DFT results

## Fr2PdAs (space group Amm2)
r2SCAN meta-GGA results
DOS near EF (about ±0.4 eV): 0.557 states/eV per atom

## Ca5Mg (space group P-6m2), neutral H interstitial, 24-atom cell
DFT (PBEsol) results
DOS near EF (about ±0.4 eV): 1.131 states/eV per atom

## Cs2RbKCd4P4 (space group C2/m)
AM05 results
remark: doubtful: it includes the strain energy of another functional's geometry
E_f: -0.36 eV/atom

## Cd3AlGa2Bi3Te3 (space group Cm)
r2SCAN meta-GGA results
Debye temperature derived from elastic moduli: 181.4 K

## YNb2Ru3 (space group P4/mmm), neutral Nb interstitial, 24-atom cell
DFT (PBEsol) results
DOS near EF (about ±0.4 eV): 0.828 states/eV per atom

## Ti2VC (space group P63/mmc)
r2SCAN+rVV10 results
DOS near EF (about ±0.2 eV): 0.998 states/eV per atom

## BaIr8P4(110) (space group I4/m), 14.6 Å film
DFT (PBEsol) results
surface energy γ: 2.09 J m-2

## P4N6O (space group Pnnm), Ge-on-P substitution (Ge_{P}) (next to 4 N), 1 in 16
r2SCAN meta-GGA results
M_tot per cell: 1 μB
largest local magnetic moment (spin contribution): 0.162 μB

## HfTiNi2Ge2 (space group Cm)
SevenNet-l3i5 (machine-learned potential) results
V/N: 15.9 Å³/atom

## NiPSe3 (space group C2/m), free-standing 2D crystal, 2 layers
r2SCAN+rVV10 results
remark: not the ground state
electron affinity: 4.73 eV

## AlBiS2 (space group P2/c)
PET-OMat-S (machine-learned potential) results
bulk modulus K: 69 GPa

## Mg2CuNiGe2(010) (space group Ibam), 18.5 Å film
OFR2 results
remark: doubtful: it includes the strain energy of another functional's geometry
surface energy γ: 0.93 J m-2

## Hf3NbN4 (space group R-3m)
HSE06 hybrid DFT results
remark: doubtful: it includes the strain energy of another functional's geometry
E_f: -1.59 eV/atom

## Hf2PtSe4S2 (space group Cm)
PET-OMat-S+D3(BJ) (machine-learned potential) results
shear modulus (VRH average): 23.35 GPa
Young's modulus E in the Hill approximation: 58.69 GPa
frequency of the highest optical mode at Γ in the computed cell: 312.6 cm⁻¹
Poisson's ratio (Voigt–Reuss–Hill average): 0.257

## C11b MoGe2, Ni-on-Ge substitution (Ni_{Ge}), 1 in 18
r2SCAN+rVV10 results
substitution energy E_sub: 1.25 eV

## Ca2LaRuO6 (space group Pc), Sr-on-Ca substitution (Sr_{Ca}) (6-fold site), 1 in 8
SevenNet-l3i5 (machine-learned potential) results
remark: not the ground state
substitution energy E_sub: 0.85 eV